Calculated properties

PBE gives a free-standing 2D crystal of Sb2Se3 a lattice constant a of 4.036 Å, a lattice constant b of 10.47 Å, a mean distance to the nearest neighbour of 2.699 Å, a height between the outermost atoms of 5.887 Å, a shortest distance from Sb to its first shell of neighbours of 2.611 Å and a longest distance from Sb to its first shell of neighbours of 3.095 Å. PBEsol gives GaBP2 [No. 160] a lattice constant a of 3.509 Å, a lattice constant c of 17.59 Å, a density of 3.785 g/cm³ and a mean distance to the nearest neighbour of 2.068 Å.